DFT results

tetragonal YCaSeS (P4mm), 4 + 4 superlattice
functional: DFT-PBEsol
average volume per atom: 22 Å3/atom